Computed values

When ZrTiN2 in P4/mmm (under an applied pressure of 3 GPa) is calculated with GGA-PBEsol, the electronic density of states near the Fermi level (within about 0.2 eV) is 0.406 states/eV per atom and the ⟨vF⟩ is 7.405 10⁵ m/s.
We ran GGA-PBEsol on AuCuSnBi in P3m1 and found that its electronic density of states near the Fermi level (within about 0.2 eV) is 0.435 states/eV per atom, its Drude plasma energy ħω_p averaged over directions is 7.496 eV, its unscreened plasma energy in the basal plane is 7.909 eV, its Drude plasma frequency for light polarized along c is 6.593 eV, its orientation-averaged ρλ product is 9.726 10⁻¹⁶ Ω m² and its resistivity–mean free path product in the basal plane is 8.853 10⁻¹⁶ Ω m².
We ran GGA-PBEsol on BaCaNb2O6 in P4/mmm (under an applied pressure of 10 GPa) and found that its electronic density of states near the Fermi level (within about 0.2 eV) is 0.231 states/eV per atom.
When PtNiAl2 in P4/mmm is calculated with r2SCAN meta-GGA, the electronic density of states near the Fermi level (within about 0.2 eV) is 0.363 states/eV per atom and the ⟨vF⟩ is 7.937 10⁵ m/s.
When ZrV2IrSi4 in Pm (with the lattice vectors of ZrTa2IrSi4) is calculated with GGA-PBEsol, the electronic density of states near the Fermi level (within about 0.2 eV) is 0.707 states/eV per atom.
When ScAg2Mg in Fm-3m (-3.6% equibiaxial strain in (110), other strain components zero) is calculated with GGA-PBE, the electronic density of states near the Fermi level (within about 0.2 eV) is 0.669 states/eV per atom, the ⟨vF⟩ is 5.032 10⁵ m/s, the E_strained − E_unstrained is 32.56 meV atom⁻¹ and the avg. in-plane stress (+ = tension) is -8.166 GPa.
We ran GGA-PBE on La3ScBr3 in Pm-3m and found that its electronic density of states near the Fermi level (within about 0.2 eV) is 1.348 states/eV per atom.
When AlCo6InN2 in P4/mmm (with the lattice vectors of ScCo6InN2) is calculated with GGA-PBEsol, the electronic density of states near the Fermi level (within about 0.2 eV) is 0.732 states/eV per atom, the spin polarization near the Fermi level is -24.99 % and the largest local spin magnetic moment μ_spin is 0.829 μB.
We ran WC on PbZnSSe in P4/mmm and found that its electronic density of states near the Fermi level (within about 0.2 eV) is 0.210 states/eV per atom and its ⟨vF⟩ is 7.362 10⁵ m/s.
When hexagonal diplatinum silicide is calculated with LDA (VWN), the electronic density of states near the Fermi level (within about 0.2 eV) is 0.206 states/eV per atom.
When Sn4PbGe3 in Pm is calculated with PBE+D3(BJ), the electronic density of states near the Fermi level (within about 0.2 eV) is 0.096 states/eV per atom.
When Pt5InAs in P4/mmm (with the lattice vectors of Pt5InSi) is calculated with GGA-PBEsol, the electronic density of states near the Fermi level (within about 0.2 eV) is 0.180 states/eV per atom.
When Ba2ZrRuO6 in I4/mmm (on the lattice of Sr2ZrRuO6) is calculated with optB88-vdW, the electronic density of states near the Fermi level (within about 0.2 eV) is 0.262 states/eV per atom, the spin polarization near the Fermi level is -85.34 % and the largest local spin magnetic moment μ_spin is 1.319 μB.
We ran GGA-PBE on Ba2ScVN4 in P4mm (remark: doubtful) and found that its electronic density of states near the Fermi level (within about 0.2 eV) is 0.148 states/eV per atom.
We ran GGA-PBE on ScNbMo2 in P2/m and found that its electronic density of states near the Fermi level (within about 0.2 eV) is 0.986 states/eV per atom and its ⟨vF⟩ is 4.080 10⁵ m/s.
We ran revTPSS on FeB4 in Pnnm and found that its electronic density of states near the Fermi level (within about 0.2 eV) is 0.316 states/eV per atom.
We ran GGA-PBE on CrVO3 in R3c (+4.5% [1-100]/[11-20] shear strain) and found that its electronic density of states near the Fermi level (within about 0.2 eV) is 0.498 states/eV per atom, its spin polarization near the Fermi level is -100 %, its largest local spin magnetic moment μ_spin is 2.098 μB, its E_strained − E_unstrained is 5.290 meV atom⁻¹ and its shear stress τ is 3.842 GPa.
We ran WC on FeSi in P213 (on the lattice of OsSi) and found that its electronic density of states near the Fermi level (within about 0.2 eV) is 0.910 states/eV per atom, its spin polarization near the Fermi level is -74.90 % and its largest local spin magnetic moment μ_spin is 1.173 μB.
When TaNbN2 in P-6m2 (+1.2% biaxial strain in the (10-10) plane) is calculated with GGA-PBEsol, the electronic density of states near the Fermi level (within about 0.2 eV) is 0.190 states/eV per atom, the ⟨vF⟩ is 4.335 10⁵ m/s, the E_strained − E_unstrained is 6.033 meV atom⁻¹ and the avg. in-plane stress (+ = tension) is 8.152 GPa.
We ran GGA-PBE on tetrataenite (NiFe) (ε = +1% along [100], all other strain components zero) and found that its electronic density of states near the Fermi level (within about 0.2 eV) is 0.642 states/eV per atom, its ⟨vF⟩ is 4.497 10⁵ m/s, its spin polarization near the Fermi level is -48.49 %, its largest local spin magnetic moment μ_spin is 2.662 μB, its E_strained − E_unstrained is 1.147 meV atom⁻¹ and its uniaxial stress σ (positive in tension) is 3.583 GPa. As measured, unstrained Fe0.5Ni0.5 (alloy, Fm-3m) has an ordered moment of 2.54 μB (single crystal, for Fe, 300 K, disordered, neutron scattering).
When AgNaO in P4/mmm (under an applied pressure of 2.5 GPa) is calculated with PW91 (remark: doubtful), the electronic density of states near the Fermi level (within about 0.2 eV) is 0.121 states/eV per atom.
We ran GGA-PBE on PdPt2Ni in Pmmm and found that its electronic density of states near the Fermi level (within about 0.2 eV) is 1.566 states/eV per atom, its ⟨vF⟩ is 2.714 10⁵ m/s, its spin polarization near the Fermi level is -41.06 % and its largest local spin magnetic moment μ_spin is 0.873 μB.
When β-LiPb in Pm-3m is calculated with r2SCAN+rVV10, the electronic density of states near the Fermi level (within about 0.2 eV) is 0.313 states/eV per atom and the ⟨vF⟩ is 15.32 10⁵ m/s.
We ran revTPSS on titanium(III) nitride (+2.25% equibiaxial strain in (001), other strain components zero) and found that its electronic density of states near the Fermi level (within about 0.2 eV) is 0.441 states/eV per atom, its ⟨vF⟩ is 6.847 10⁵ m/s, its E_strained − E_unstrained is 18.23 meV atom⁻¹ and its avg. in-plane stress (+ = tension) is 14.59 GPa.